Relaxed structures from a DFT study of an As vacancy near the interface of Al2O3 on As-terminated GaAs(001)

They can include metastable forms and reference structures, such as a clean host or a free molecule. Learned potentials proposed many of the starting structures, and made any amorphous part.

A periodic cell (Al112As111Ga96H8O156, charge -2, net moment 1 μB), relaxed in HSE06:
483
Lattice="11.3358 11.3358 0 -11.3358 11.3358 0 -0.0883 -0.3394 31.3893" pbc="T T T"
As -1.732 3.486 0.025
As -1.717 14.814 0.046
As 1.094 6.528 0.251
As -3.812 7.351 0.323
As -7.718 14.874 0.261
As 3.602 14.874 0.274
As 1.106 17.854 0.257
As -3.809 18.667 0.314
As -10.482 11.744 0.385
As 0.846 11.766 0.391
H 0.022 5.478 0.499
H 0.03 16.801 0.483
As -1.034 10.054 0.573
As -1.021 21.358 0.555
As -6.484 10.163 0.739
As 4.842 10.162 0.745
As -4.787 11.939 0.917
As 6.547 11.931 0.915
Ga -2.774 5.307 1.403
Ga -2.781 16.624 1.418
Ga -0.205 2.542 1.622
Ga 2.689 5.29 1.692
Ga -0.207 13.892 1.675
Ga 2.675 16.617 1.718
Ga 0.023 8.086 1.802
Ga -5.971 14.033 1.765
Ga 5.359 14.025 1.758
Ga 0.029 19.393 1.814
Ga -5.45 8.205 1.91
Ga 5.875 8.18 1.886
Ga -8.589 11.023 1.888
Ga 2.734 11.037 1.891
Ga 8.557 10.937 2.078
Ga -2.782 10.975 2.109
As -4.283 15.32 3.02
As 7.061 15.317 3
As 1.284 3.867 3.131
As -1.512 6.705 3.121
As 4.214 6.749 3.054
As -1.507 18.013 3.13
As 4.225 18.08 3.054
As 1.279 15.215 3.204
As 1.43 20.818 3.245
As 1.418 9.503 3.252
As -7.229 12.513 3.281
As -1.444 12.54 3.346
As 4.106 12.517 3.289
As 9.918 12.5 3.287
As 7.129 9.537 3.456
As -4.216 9.585 3.492
Ga -5.715 16.668 4.533
Ga 5.642 16.67 4.515
Ga -0.081 5.313 4.569
Ga 2.849 8.089 4.632
Ga 8.396 13.91 4.589
Ga 2.858 19.406 4.629
Ga -0.019 22.302 4.637
Ga -2.794 8.077 4.738
Ga -0.021 10.994 4.652
Ga 5.589 11.041 4.671
Ga -5.744 11.109 4.737
Ga -8.672 13.883 4.665
Ga -2.976 13.947 4.677
Ga 2.689 13.885 4.711
Ga -0.141 16.627 4.655
Ga -2.806 19.365 4.736
As -1.485 3.924 6.035
As 1.373 6.699 6.005
As -7.134 9.56 6.043
As 4.203 9.569 6.048
As 7.046 12.449 6.039
As -7.178 15.275 5.96
As 4.22 15.29 6.012
As 1.383 18.024 6.019
As -4.309 6.691 6.054
As -1.424 9.588 6.091
As -9.981 12.381 6.075
As 1.34 12.412 6.112
As -4.313 18.008 6.066
As -1.411 20.876 6.062
As -4.377 12.573 6.164
As -1.615 15.335 6.183
Ga 5.618 13.856 7.45
Ga -0.059 2.485 7.47
Ga -2.879 5.308 7.491
Ga 2.836 5.36 7.459
Ga 0.014 8.149 7.455
Ga 5.602 8.113 7.463
Ga -5.696 8.164 7.464
Ga -8.563 10.946 7.489
Ga 2.79 10.977 7.491
Ga 8.464 10.97 7.458
Ga -2.893 11.059 7.458
Ga -0.128 13.845 7.477
Ga 2.799 16.656 7.484
Ga 0.006 19.46 7.467
Ga -5.842 14.027 7.649
Ga -3.074 16.676 7.798
As 1.417 3.871 8.856
As 4.423 6.533 8.898
As -1.427 6.734 8.861
As 1.443 9.499 8.905
As 7.072 9.529 8.869
As -4.272 9.58 8.871
As -7.164 12.361 8.865
As 4.239 12.412 8.871
As 9.875 12.392 8.887
As -1.52 12.462 8.937
As 1.367 15.227 8.879
As 7.042 15.229 8.9
As -1.423 18.119 8.902
As 4.218 18.092 8.89
As 1.378 20.865 8.9
Ga -5.01 15.76 9.274
Ga -0.008 5.287 10.261
Ga 2.948 8.021 10.257
Ga -2.846 8.147 10.281
Ga -5.681 11.026 10.288
Ga -0.037 10.951 10.271
Ga 5.681 10.984 10.276
Ga -8.477 13.818 10.341
Ga 2.807 13.816 10.291
Ga 8.464 13.807 10.317
Ga -3 13.978 10.312
Ga -0.048 16.66 10.301
Ga 5.645 16.679 10.303
Ga 2.805 19.489 10.34
Ga -0.041 22.286 10.305
Ga -2.874 19.442 10.379
As -6.86 15.306 11.446
As -4.315 17.882 11.569
As -1.478 3.935 11.706
As -4.243 6.728 11.731
As 1.444 6.665 11.677
As -1.447 9.541 11.724
As 4.281 9.545 11.674
As -7.096 9.605 11.704
As -9.941 12.364 11.685
As -4.249 12.395 11.75
As 1.403 12.35 11.673
As -1.491 15.303 11.744
As 4.231 15.264 11.707
As 1.389 18.04 11.736
As 7.089 12.382 11.753
As -1.467 20.901 11.752
Ga -0.064 2.444 13.023
Ga 2.968 5.239 13
Ga 5.799 8.114 12.982
Ga -0.082 13.769 13.001
Ga -0.026 8.051 13.07
Ga -5.647 8.21 13.079
Ga 2.866 10.96 13.101
Ga -5.674 13.914 13.053
Ga 5.697 13.884 13.104
Ga -0.08 19.422 13.129
Ga -2.871 5.313 13.235
Ga -8.498 11.01 13.154
Ga -2.831 10.967 13.197
Ga 8.504 10.973 13.233
Ga 2.805 16.636 13.169
Ga -2.911 16.741 13.213
As 1.449 3.772 14.37
As 4.344 6.779 14.436
As 1.398 9.479 14.44
As 1.366 15.087 14.443
As -1.377 12.413 14.548
As -7.061 12.526 14.49
As 4.266 12.493 14.479
As 4.301 18.133 14.505
As 1.386 20.828 14.476
As -1.399 6.715 14.645
As -4.287 9.532 14.62
As 7.045 9.508 14.599
As 9.963 12.43 14.563
As -4.28 15.211 14.658
As 7.053 15.208 14.689
As -1.419 18.059 14.694
Ga -0.046 5.024 15.85
Ga 2.87 8.137 15.841
Ga 0.123 10.95 15.897
Ga -5.667 11.125 15.909
Ga 5.674 11.098 15.898
Ga -0.104 16.36 15.914
Ga 2.832 19.495 15.914
Ga 0.115 22.303 15.925
Ga -8.524 13.828 15.985
Ga 2.81 13.806 15.985
Ga -5.828 16.622 15.988
Ga 5.505 16.633 16.02
Ga -2.775 8.209 16.109
Ga -2.8 13.773 16.081
Ga 8.556 13.763 16.108
Ga -2.787 19.564 16.126
As 1.97 6.053 16.975
As 1.953 17.367 17.011
As -1.771 10.157 17.14
As 3.696 10.171 17.136
As -7.647 10.198 17.151
As 9.547 10.183 17.155
As 3.711 4.352 17.427
As -9.46 11.931 17.413
As 1.883 11.905 17.396
As 3.712 15.665 17.434
As -1.161 3.603 17.489
As -4.261 6.668 17.509
As -1.206 14.915 17.523
As -4.278 18.011 17.506
As -4.283 12.337 17.569
As 7.043 12.338 17.564
H -5.382 13.411 17.778
H 5.938 13.41 17.762
H 1.496 6.334 18.386
H 1.491 17.612 18.434
Al -2.601 5.204 18.576
Al -2.629 16.546 18.585
Al -1.293 9.834 19.404
Al -1.296 21.174 19.408
Al 4.235 10.248 19.48
Al -7.1 10.254 19.489
O -1.592 6.112 19.705
Al -4.935 7.382 19.718
Al 6.399 7.381 19.718
O -1.594 17.448 19.698
O -0.435 8.329 19.963
O -6.271 8.719 20.005
O 5.063 8.719 20.008
O -0.434 19.667 19.96
O -3.128 4.321 20.14
O -2.917 10.128 20.124
O 8.414 10.125 20.128
O -6.037 11.614 20.094
O 5.296 11.611 20.087
O 2.233 7.479 20.248
O -8.761 10.297 20.186
O 2.575 10.294 20.18
Al -4.056 11.466 20.238
Al 7.276 11.463 20.242
O -3.146 15.675 20.16
O 2.237 18.821 20.248
O -8.606 13.323 20.276
O 2.729 13.319 20.27
Al 1.19 9.067 20.398
O 0.065 10.646 20.419
Al -9.852 11.901 20.397
Al 1.486 11.897 20.4
O -5.854 14.574 20.429
O 5.484 14.573 20.425
Al 1.19 20.406 20.4
O 0.064 21.984 20.425
O -6.206 6.25 20.46
O 5.128 6.25 20.464
O 0.263 1.957 20.61
O 0.362 4.627 20.634
O -3.07 12.937 20.564
O 8.266 12.931 20.564
Al -6.891 13.121 20.575
Al 4.445 13.118 20.569
O 0.265 13.289 20.609
O 0.361 15.961 20.631
Al -7.389 7.548 20.705
Al 3.944 7.546 20.704
O 2.845 4.673 20.824
Al 1.555 5.9 20.801
O -3.592 7.746 20.795
O 7.743 7.744 20.796
Al -4.083 14.4 20.811
Al 7.257 14.397 20.803
O 2.846 16.008 20.815
Al 1.555 17.237 20.788
Al 1.535 3.259 20.948
Al -1.445 4.757 20.925
Al -1.744 7.42 20.924
Al 1.535 14.594 20.943
Al -1.447 16.093 20.919
Al -1.745 18.756 20.918
Al 4.596 4.688 21.135
Al 4.596 16.022 21.131
Al -1.347 1.658 21.285
Al -1.347 12.995 21.284
Al -3.459 9.249 21.845
Al 7.876 9.247 21.844
O -1.637 3.266 22.068
O -4.127 10.924 22.102
O 7.204 10.922 22.104
O -1.636 14.603 22.066
O -1.73 20.237 22.149
O -1.598 6.051 22.181
O -1.73 8.901 22.15
O 1.063 9.047 22.173
O -1.594 17.389 22.175
O 1.062 20.382 22.174
O -9.56 11.955 22.282
O 1.78 11.952 22.281
O -6.932 13.03 22.348
O 4.405 13.028 22.343
O -7.56 7.721 22.44
O 3.772 7.721 22.439
Al -0.401 10.121 22.375
Al -0.402 21.458 22.375
O 1.333 6.364 22.519
O -1.184 11.74 22.498
O 10.15 11.74 22.5
O 1.337 17.698 22.51
O -4.322 14.243 22.589
O 7.014 14.245 22.583
O 1.475 3.44 22.897
O 1.478 14.773 22.891
O -6.484 15.853 22.854
O 4.848 15.85 22.851
Al 2.08 7.911 23.013
O -7.203 10.24 22.978
O 4.131 10.238 22.982
Al -7.932 11.727 23.02
Al 3.408 11.727 23.02
Al 2.081 19.245 23.011
O -4.65 8.533 23.168
O 6.686 8.53 23.168
Al -6.39 8.813 23.271
Al 4.946 8.81 23.269
Al -2.767 3.061 23.41
Al -5.884 13.948 23.438
Al 5.451 13.951 23.432
Al -2.764 14.398 23.411
Al 1.343 1.792 23.567
Al 1.345 13.126 23.564
Al 1.309 5.055 23.709
Al -3.817 11.563 23.731
Al 7.516 11.562 23.731
Al 1.311 16.389 23.699
Al -1.799 5.93 23.905
Al -1.796 17.267 23.897
O -0.134 10.323 24.184
O -2.692 12.884 24.222
O 8.64 12.883 24.222
O -0.134 21.66 24.184
O -2.849 4.506 24.363
O -5.312 12.272 24.361
O 6.021 12.272 24.359
O -2.842 15.843 24.365
O -2.582 7.391 24.459
Al -1.286 11.742 24.524
Al 10.048 11.742 24.524
O -8.595 12.47 24.494
O 2.743 12.471 24.493
O -2.578 18.724 24.458
O -0.031 1.791 24.613
Al 4.606 5.051 24.587
O 2.764 5.594 24.588
O -2.678 10.42 24.556
O 8.657 10.419 24.555
O -0.028 13.125 24.611
Al 4.603 16.386 24.586
O -0.234 16.699 24.646
O 2.761 16.93 24.585
O -0.238 5.366 24.657
O 2.06 8.474 24.67
O 2.061 19.809 24.668
Al -4.59 7.67 24.815
Al 6.747 7.669 24.814
O -6.401 8.246 24.94
O 4.934 8.242 24.938
O -6.367 14.655 24.948
O 4.973 14.656 24.947
O -5.051 5.937 25.013
O -5.045 17.272 25.015
Al -2.216 8.893 25.331
Al -2.213 20.228 25.328
Al 0.781 9.514 25.391
Al 0.782 20.849 25.388
Al -3.842 4.892 25.828
Al -7.851 9.009 25.799
Al 3.486 9.007 25.798
Al -3.834 16.231 25.831
O -7.083 10.6 25.952
O 4.252 10.599 25.951
Al -5.722 11.706 25.993
Al 5.613 11.706 25.991
Al -8.476 11.88 26.179
Al 2.859 11.879 26.178
O -3.754 8.521 26.262
O 7.582 8.521 26.258
O -0.606 8.754 26.287
O -0.604 20.087 26.284
Al -0.017 1.978 26.392
Al 2.741 6.031 26.376
O -9.415 10.339 26.375
O 1.919 10.341 26.377
Al -0.015 13.314 26.389
Al 2.735 17.367 26.374
O 4.159 5.039 26.474
Al -0.511 5.119 26.5
O -1.029 11.85 26.506
O 10.304 11.849 26.504
Al -0.509 16.447 26.482
O 4.149 16.37 26.472
O -2.353 5.614 26.596
O -2.34 16.948 26.604
Al -6.595 14.723 26.724
Al 4.738 14.722 26.724
O 1.708 1.861 26.819
O -6.875 12.855 26.83
O 4.458 12.854 26.829
O 1.708 13.195 26.822
O -4.354 11.398 26.931
O 6.981 11.399 26.93
O -0.715 3.461 26.962
O 1.147 5.609 26.955
O 3.172 7.684 26.958
O -0.711 14.796 26.956
O -4.774 15.175 26.958
O 6.554 15.177 26.961
O 1.139 16.949 26.955
O 3.17 19.018 26.956
Al -3.615 8.408 27.989
Al 7.722 8.404 27.984
Al -0.218 8.694 28.106
Al -0.216 20.025 28.102
Al 10.331 11.648 28.274
Al -1.006 11.653 28.277
Al -2.509 5.653 28.372
O -7.563 14.495 28.411
O 3.782 14.493 28.417
Al -2.501 16.986 28.382
O -3.908 6.745 28.495
O -3.907 18.076 28.487
Al 1.721 2.356 28.563
O -0.784 5.517 28.621
O -1.925 8.613 28.621
Al -4.398 11.47 28.645
Al 6.939 11.465 28.643
Al 1.714 13.686 28.566
O -1.923 19.942 28.612
O -0.128 1.769 28.72
O 1.042 7.624 28.667
O 0.199 10.347 28.665
Al -6.888 12.739 28.74
Al 4.448 12.736 28.738
O -0.131 13.109 28.727
Al -4.526 14.914 28.733
Al 6.806 14.913 28.735
O -0.783 16.842 28.655
O 1.042 18.957 28.67
O 0.2 21.679 28.657
Al 2.96 7.715 28.751
Al 2.962 19.049 28.75
O -2.862 4.029 28.869
Al 1.051 5.743 28.893
O -2.858 15.361 28.879
Al 1.052 17.076 28.893
O -6.197 11.101 28.997
O 5.138 11.098 28.995
O -5.101 13.271 28.981
O 6.236 13.268 28.982
Al -0.787 3.535 29.06
O 1.065 3.897 29.129
O 2.913 5.904 29.059
O 8.804 11.348 29.108
O -2.534 11.353 29.108
O -8.671 12.231 29.065
O 2.665 12.231 29.07
Al -0.783 14.877 29.084
O 1.073 15.231 29.133
O 2.914 17.238 29.057
O -4.224 9.543 29.212
O 7.115 9.538 29.209
O -6.499 7.8 29.285
O 4.837 7.801 29.286
O -8.399 9.433 29.37
O 2.932 9.433 29.376
O -5.671 16.207 29.389
O 5.664 16.207 29.402
Al 3.908 4.495 29.625
Al -9.587 10.753 29.566
Al 1.746 10.756 29.575
Al 3.904 15.829 29.631
Al -5.231 6.585 29.747
Al 6.107 6.583 29.739
Al -6.588 9.553 29.742
Al 4.742 9.554 29.746
Al -2.543 9.736 29.964
Al 8.797 9.728 29.958
H 6.829 11.766 30.846
H -4.479 11.755 30.852

A periodic cell (Al112As111Ga96H8O156, charge -3), relaxed in HSE06:
483
Lattice="11.3358 11.3358 0 -11.3358 11.3358 0 -0.0883 -0.3394 31.3893" pbc="T T T"
As -1.727 3.48 0.021
As -1.711 14.821 0.035
As 1.099 6.524 0.245
As 1.112 17.856 0.247
As -3.803 7.339 0.3
As -7.715 14.873 0.257
As 3.622 14.873 0.254
As -3.805 18.676 0.304
As -10.474 11.752 0.379
As 0.852 11.76 0.38
H 0.027 5.473 0.487
H 0.04 16.803 0.484
As -1.01 21.367 0.546
As -1.023 10.044 0.557
As -6.481 10.161 0.736
As 4.847 10.171 0.735
As -4.781 11.935 0.912
As 6.554 11.941 0.898
Ga -2.767 5.302 1.4
Ga -2.772 16.633 1.412
Ga -0.196 2.552 1.626
Ga 2.698 5.294 1.69
Ga -0.196 13.888 1.656
Ga 2.698 16.618 1.695
Ga 0.03 8.08 1.802
Ga -5.965 14.032 1.762
Ga 5.368 14.027 1.755
Ga 0.037 19.402 1.805
Ga -5.445 8.188 1.885
Ga 5.88 8.189 1.882
Ga -8.585 11.03 1.888
Ga 2.739 11.038 1.888
Ga -2.773 10.961 2.092
Ga 8.568 10.958 2.062
As 4.222 6.753 3.05
As -4.277 15.326 3.01
As 7.066 15.319 3
As 4.23 18.082 3.048
As 1.294 3.871 3.131
As -1.505 6.696 3.117
As -1.499 18.027 3.118
As 1.425 9.5 3.246
As 1.309 15.21 3.165
As 1.436 20.824 3.244
As -7.223 12.517 3.281
As -1.429 12.527 3.319
As 4.11 12.521 3.282
As 9.928 12.509 3.288
As 7.137 9.566 3.433
As -4.205 9.554 3.459
Ga -5.702 16.677 4.537
Ga 5.643 16.67 4.517
Ga -0.072 5.314 4.576
Ga 2.853 8.089 4.637
Ga -0.016 10.989 4.648
Ga -2.958 13.937 4.642
Ga 8.401 13.912 4.596
Ga -0.096 16.629 4.601
Ga 2.865 19.413 4.634
Ga -0.009 22.312 4.645
Ga -2.789 8.067 4.735
Ga 5.589 11.046 4.67
Ga -5.731 11.071 4.694
Ga -8.658 13.898 4.677
Ga 2.691 13.885 4.707
Ga -2.805 19.4 4.715
As -1.481 3.926 6.04
As 1.381 6.694 6.012
As -7.13 9.569 6.047
As 4.205 9.575 6.046
As 7.047 12.45 6.042
As -7.182 15.306 5.975
As 4.219 15.289 6.013
As 1.386 18.028 6.013
As -4.327 18.078 6.031
As -4.308 6.69 6.057
As -1.421 9.58 6.083
As -9.97 12.392 6.084
As 1.338 12.414 6.107
As -4.351 12.515 6.093
As -1.545 15.326 6.094
As -1.404 20.885 6.063
Ga -0.051 2.492 7.487
Ga -2.877 5.309 7.499
Ga 2.855 5.404 7.518
Ga 0.015 8.146 7.456
Ga 5.551 8.102 7.507
Ga -5.696 8.167 7.471
Ga -8.545 10.971 7.513
Ga -2.881 11.049 7.464
Ga 2.784 10.974 7.488
Ga 8.461 10.965 7.468
Ga -0.131 13.838 7.484
Ga 5.614 13.852 7.457
Ga -5.828 13.958 7.53
Ga 2.794 16.656 7.485
Ga 0.013 19.468 7.478
Ga -2.986 16.73 7.594
As 1.417 3.881 8.872
As -1.43 6.737 8.87
As 1.423 9.512 8.908
As 7.062 9.525 8.873
As -4.275 9.584 8.88
As -7.155 12.402 8.883
As 4.233 12.405 8.876
As 9.876 12.389 8.893
Ga -4.299 15.2 8.912
As 1.363 15.223 8.882
As 7.04 15.226 8.905
As -1.43 18.12 8.881
As 4.214 18.09 8.894
As 1.389 20.874 8.902
As 4.416 6.547 8.987
As -1.503 12.435 8.956
Ga 2.92 8.033 10.225
Ga -0.007 5.295 10.28
Ga -2.848 8.15 10.293
Ga -0.039 10.941 10.275
Ga -5.673 11.045 10.302
Ga 5.67 10.97 10.288
Ga 2.797 13.805 10.298
Ga 8.461 13.801 10.326
Ga -0.083 16.637 10.299
Ga 5.64 16.675 10.31
Ga -0.045 22.278 10.317
Ga -8.469 13.86 10.392
Ga -2.965 13.878 10.424
Ga -2.904 19.413 10.384
Ga 2.798 19.485 10.35
As -6.894 15.377 11.487
As -4.348 17.849 11.568
As -1.483 3.93 11.716
As -4.248 6.725 11.74
As 1.44 6.67 11.698
As -1.455 9.541 11.747
As 4.265 9.531 11.682
As -7.1 9.607 11.707
As 1.402 12.338 11.689
As -9.945 12.359 11.69
As 4.225 15.256 11.713
As 1.371 18.024 11.731
As -1.479 20.881 11.746
As -4.26 12.356 11.835
As 7.081 12.375 11.759
As -1.47 15.268 11.79
Ga -0.076 2.429 13.033
Ga 2.922 5.189 13.036
Ga 5.789 8.086 12.981
Ga -0.062 13.763 13.038
Ga -0.036 8.041 13.08
Ga -5.656 8.208 13.087
Ga 2.867 10.948 13.111
Ga -5.725 13.934 13.055
Ga 5.688 13.873 13.114
Ga -0.091 19.409 13.132
Ga -2.877 5.305 13.245
Ga -2.848 10.94 13.245
Ga -8.507 11.006 13.165
Ga 8.491 10.952 13.233
Ga 2.792 16.627 13.172
Ga -2.923 16.73 13.213
As 1.402 3.755 14.417
As 4.316 6.763 14.447
As 1.39 9.472 14.455
As -7.074 12.517 14.512
As 4.261 12.486 14.498
As 1.381 15.075 14.477
As 4.288 18.125 14.509
As 1.375 20.817 14.482
As 7.029 9.489 14.601
As -1.378 12.402 14.57
As 9.946 12.413 14.567
As -1.409 6.704 14.664
As -4.301 9.503 14.657
As -4.295 15.2 14.669
As 7.043 15.199 14.699
As -1.424 18.044 14.703
Ga -0.077 5.008 15.887
Ga 2.859 8.122 15.854
Ga 0.119 10.943 15.912
Ga -5.684 11.11 15.924
Ga 5.667 11.078 15.906
Ga -0.108 16.35 15.927
Ga 2.817 19.481 15.923
Ga 0.1 22.29 15.93
Ga -8.543 13.812 16.005
Ga 2.821 13.801 16.016
Ga -5.846 16.611 15.991
Ga 5.493 16.625 16.024
Ga -2.784 8.187 16.127
Ga 8.544 13.748 16.116
Ga -2.808 13.77 16.087
Ga -2.796 19.551 16.125
As 1.952 6.036 17
As 1.949 17.354 17.032
As -1.778 10.142 17.146
As 3.688 10.157 17.149
As -7.665 10.182 17.166
As 9.534 10.171 17.16
As 3.7 4.338 17.442
As -9.479 11.912 17.434
As 1.88 11.895 17.417
As -1.192 3.586 17.521
As -4.277 6.659 17.521
As -1.216 14.91 17.538
As 3.719 15.664 17.461
As -4.289 18.006 17.512
As -4.288 12.322 17.581
As 7.034 12.32 17.574
H -5.386 13.393 17.802
H 5.926 13.389 17.779
H 1.48 6.305 18.416
H 1.485 17.601 18.456
Al -2.622 5.201 18.59
Al -2.636 16.548 18.589
Al -1.291 9.829 19.405
Al -1.296 21.17 19.409
Al 4.236 10.246 19.485
Al -7.103 10.251 19.496
O -1.598 6.112 19.706
Al -4.935 7.381 19.725
Al 6.402 7.381 19.721
O -1.598 17.45 19.702
O -0.43 8.325 19.97
O -6.269 8.72 20.017
O 5.068 8.721 20.019
O -0.432 19.665 19.967
O -2.912 10.129 20.13
O 8.417 10.127 20.134
O -6.045 11.612 20.097
O 5.292 11.61 20.093
O -3.143 4.334 20.163
O -8.76 10.295 20.2
O 2.579 10.294 20.192
Al -4.054 11.469 20.22
Al 7.277 11.465 20.229
O -3.152 15.681 20.169
O 2.238 7.485 20.252
O -8.609 13.326 20.276
O 2.728 13.325 20.272
O 2.237 18.824 20.255
Al 1.194 9.069 20.402
O 0.065 10.645 20.421
Al -9.854 11.902 20.384
Al 1.484 11.899 20.387
O -5.856 14.573 20.43
O 5.482 14.572 20.428
Al 1.191 20.407 20.406
O 0.061 21.983 20.429
O -6.208 6.25 20.467
O 5.129 6.25 20.468
O 0.261 1.958 20.608
O 0.359 4.628 20.636
O -3.069 12.939 20.563
O 8.265 12.934 20.564
Al -6.894 13.12 20.572
Al 4.442 13.118 20.569
O 0.263 13.291 20.607
O 0.359 15.963 20.634
Al -7.39 7.548 20.71
Al 3.948 7.547 20.708
O 2.843 4.675 20.824
Al 1.553 5.903 20.791
O -3.591 7.748 20.799
O 7.744 7.746 20.802
Al -4.085 14.399 20.81
Al 7.252 14.396 20.809
O 2.842 16.01 20.82
Al 1.552 17.239 20.788
Al 1.533 3.261 20.946
Al -1.447 4.757 20.925
Al -1.745 7.42 20.926
Al 1.532 14.595 20.944
Al -1.45 16.094 20.919
Al -1.746 18.757 20.923
Al 4.594 4.687 21.131
Al 4.593 16.021 21.129
Al -1.348 1.659 21.282
Al -1.348 12.997 21.281
Al -3.456 9.256 21.841
Al 7.878 9.253 21.842
O -1.637 3.266 22.069
O -4.129 10.928 22.099
O 7.203 10.926 22.103
O -1.636 14.603 22.067
O -1.595 6.053 22.181
O -1.729 8.903 22.154
O 1.064 9.05 22.177
O -1.592 17.389 22.178
O -1.73 20.239 22.154
O 1.06 20.383 22.179
O -9.565 11.957 22.279
O 1.773 11.954 22.278
O -6.935 13.029 22.347
O 4.402 13.026 22.344
O -7.56 7.722 22.445
O 3.774 7.72 22.444
Al -0.4 10.125 22.372
Al -0.402 21.462 22.373
O 1.333 6.365 22.514
O -1.184 11.743 22.498
O 10.147 11.744 22.502
O 1.335 17.699 22.511
O -4.324 14.241 22.589
O 7.012 14.24 22.588
O 4.848 15.851 22.849
O 1.474 3.44 22.896
O 1.475 14.774 22.894
O -6.486 15.851 22.851
Al 2.08 7.91 23.012
O -7.209 10.241 22.99
O 4.125 10.237 22.994
Al -7.938 11.728 23.015
Al 3.4 11.726 23.015
Al 2.08 19.245 23.012
O -4.65 8.537 23.167
O 6.686 8.535 23.169
Al -6.389 8.816 23.27
Al 4.946 8.812 23.27
Al -2.766 3.061 23.41
Al -5.887 13.947 23.434
Al 5.448 13.945 23.433
Al -2.765 14.398 23.408
Al 1.34 1.793 23.565
Al 1.34 13.127 23.563
Al 1.309 5.056 23.703
Al -3.819 11.566 23.725
Al 7.517 11.564 23.729
Al 1.309 16.391 23.7
Al -1.797 5.931 23.904
Al -1.796 17.267 23.9
O -0.135 10.326 24.183
O -2.694 12.886 24.221
O 8.639 12.886 24.226
O -0.134 21.664 24.184
O -2.848 4.507 24.36
O -5.313 12.273 24.36
O 6.021 12.273 24.359
O -2.845 15.844 24.362
O -2.581 7.391 24.457
Al -1.288 11.745 24.521
Al 10.048 11.745 24.524
O -8.597 12.471 24.492
O 2.739 12.47 24.491
O -2.579 18.725 24.457
O -0.032 1.794 24.613
Al 4.605 5.051 24.583
O 2.763 5.595 24.585
O -2.679 10.423 24.552
O 8.657 10.422 24.554
O -0.03 13.127 24.613
Al 4.603 16.387 24.581
O 2.762 16.93 24.584
O -0.236 5.367 24.655
O 2.059 8.472 24.67
O -0.235 16.701 24.651
O 2.061 19.809 24.669
Al -4.589 7.672 24.811
Al 6.747 7.67 24.812
O -6.399 8.247 24.939
O 4.935 8.243 24.939
O -6.368 14.656 24.946
O 4.966 14.655 24.943
O -5.049 5.938 25.008
O -5.047 17.273 25.01
Al -2.214 8.896 25.323
Al -2.213 20.23 25.323
Al 0.781 9.515 25.386
Al 0.782 20.852 25.386
Al -3.84 4.894 25.824
Al -7.849 9.011 25.795
Al 3.486 9.009 25.794
Al -3.836 16.231 25.827
O -7.082 10.602 25.955
O 4.252 10.6 25.954
Al -5.721 11.708 25.992
Al 5.613 11.706 25.991
Al -8.475 11.883 26.177
Al 2.859 11.881 26.175
O -3.754 8.526 26.255
O 7.582 8.524 26.254
O -0.606 8.753 26.282
O -0.604 20.088 26.281
Al -0.016 1.979 26.393
Al 2.74 6.033 26.372
O -9.415 10.343 26.372
O 1.918 10.343 26.372
Al -0.017 13.314 26.393
Al 2.739 17.369 26.372
O 4.158 5.04 26.47
Al -0.51 5.12 26.498
O -1.032 11.85 26.504
O 10.305 11.85 26.503
O 4.155 16.374 26.468
Al -0.509 16.454 26.492
O -2.35 5.615 26.592
O -2.346 16.951 26.597
Al -6.596 14.725 26.721
Al 4.738 14.723 26.718
O 1.71 1.865 26.816
O -6.874 12.858 26.828
O 4.459 12.856 26.825
O 1.71 13.2 26.815
O -4.352 11.402 26.93
O 6.984 11.4 26.926
O -0.715 3.462 26.961
O 1.148 5.611 26.953
O 3.172 7.685 26.954
O -0.714 14.798 26.959
O -4.776 15.177 26.955
O 6.556 15.175 26.951
O 1.145 16.949 26.952
O 3.173 19.021 26.952
Al -3.615 8.411 27.98
Al 7.722 8.408 27.98
Al -0.219 8.693 28.101
Al -0.216 20.027 28.099
Al 10.332 11.649 28.273
Al -1.006 11.651 28.273
Al -2.507 5.656 28.369
O -7.565 14.497 28.407
O 3.774 14.495 28.406
Al -2.504 16.992 28.375
O -3.91 6.746 28.477
O -3.91 18.08 28.479
Al 1.726 2.359 28.56
O -0.784 5.519 28.619
O -1.926 8.613 28.612
Al -4.396 11.473 28.644
Al 6.941 11.465 28.64
Al 1.724 13.692 28.559
O -0.781 16.852 28.631
O -1.923 19.943 28.609
O -0.125 1.77 28.715
O 1.042 7.626 28.662
Al 2.962 7.716 28.746
O 0.199 10.346 28.656
Al -6.887 12.741 28.738
Al 4.449 12.738 28.734
O -0.126 13.107 28.714
Al -4.527 14.918 28.73
Al 6.808 14.915 28.726
O 1.045 18.96 28.664
Al 2.964 19.052 28.745
O 0.203 21.68 28.653
O -2.863 4.032 28.864
Al 1.052 5.745 28.893
O -2.86 15.368 28.872
Al 1.054 17.08 28.892
O -6.195 11.104 28.994
O 5.139 11.099 28.987
O -5.1 13.275 28.977
O 6.235 13.271 28.973
O 2.917 17.24 29.05
Al -0.784 3.535 29.061
O 1.067 3.898 29.125
O 2.915 5.906 29.055
O 8.806 11.348 29.105
O -2.534 11.351 29.105
O -8.668 12.231 29.058
O 2.666 12.231 29.06
Al -0.781 14.875 29.07
O 1.071 15.233 29.125
O -4.225 9.541 29.206
O 7.116 9.542 29.203
O -6.497 7.802 29.277
O 4.837 7.804 29.279
O -8.396 9.435 29.365
O 2.932 9.435 29.367
O -5.672 16.211 29.384
O 5.665 16.208 29.383
Al 3.908 4.497 29.624
Al -9.584 10.755 29.563
Al 1.747 10.757 29.567
Al 3.908 15.832 29.62
Al -5.229 6.585 29.732
Al 6.107 6.587 29.735
Al -6.585 9.555 29.738
Al 4.741 9.557 29.74
Al -2.544 9.731 29.961
Al 8.797 9.727 29.958
H -4.479 11.752 30.844
H 6.82 11.791 30.827
